r2SCAN with HSE06 band edges gives the point defect v_W in Ca2MgWO6 (P21/c, monoclinic) (remark: further charges may be stable) a number of unpaired electrons in the -4 charge state of 0.00, a number of unpaired electrons in the -5 charge state of 1 and a number of unpaired electrons in the -6 charge state of 0.00. r2SCAN with HSE06 band edges gives a vanadium antisite on the Sc site in ScVO2(SeO3)2 (P21/c, monoclinic) a photoluminescence linewidth at 300 K for recombination of a conduction-band electron with the defect in charge state +1 of 0.58 eV. r2SCAN with HSE06 band edges predicts that Li on Mg's site in orthorhombic MgSiN2 (Pna21) (in the growth that favours it most) (remark: further charges may be stable) has a ΔHf (EF = E_VBM + Eg/2) of 0.25 eV. r2SCAN+rVV10 predicts that C12H36AgBiI12N4(-111) (P-1, triclinic) (outermost layer H (out of C2NH), subsurface a half-occupied layer of C2H6I2, H, H, HI, C2N (out of C2NH) and C) has a surface energy of 0.20 J/m^2. r²SCAN gives SrPd3O4 (Pm-3n) a dNN(Pd–O) of 2.07 Å and a dNN(Sr–O) of 2.53 Å. HSE gives the point defect v_O in Bi6HfO8(PO4)2 (C2, monoclinic) (Wyckoff site 2b, x = 0, y = 0.76, z = 0.5) (remark: further charges may be stable) a (0/+2) defect level above the top of the valence band of 2.80 eV and a (0/+2) defect level below the bottom of the conduction band of 1.32 eV. r2SCAN with HSE06 band edges predicts that the point defect Si_N in orthorhombic BeSiN2 (4a site (0.08, 0.62, 0.37), most favorable growth conditions for the defect) (remark: further charges may be stable) has an E_f(q = +3, EF = E_VBM) of 0.37 eV, an E_f(q = +2, EF = E_VBM) of 2.12 eV, an E_f(q = +1, EF = E_VBM) of 4.44 eV, an E_f(q = 0, EF = E_VBM) of 7.16 eV and an E_f(q = -1, EF = E_VBM) of 11.05 eV. r²SCAN predicts that Na2Cu5Si4O14(010) (P-1, triclinic) (outermost layer Cu, subsurface CuO, from the bulk band edges) has an EA of 4.58 eV. r²SCAN predicts that a dilute Co dopant in cubic TiAl3 (remark: it replaces Al) has a dissolution enthalpy under solute-saturated conditions of -0.02 eV and a ΔV of -7.9 Å³ per solute atom. r²SCAN predicts that the point defect v_Ni^{×} in Ni2HfSb (P63/mmc, hexagonal) (nickel chemical potential at its upper limit) has an unrelaxed formation energy E_f of 0.91 eV and a change in net magnetic moment of 0.0 Bohr magnetons. r2SCAN+U predicts that beta-MnO2(100) (outermost layer O, subsurface Mn) has an outward shift δz of outer O atoms with respect to mid-slab of 0.04 Å. HSE predicts that HgCd2S3(13-3) (Cc, monoclinic) (outermost layer HgCd2S3, subsurface HgCd2S3, from the bulk band edges) has a VBM depth below vacuum of 6.48 eV.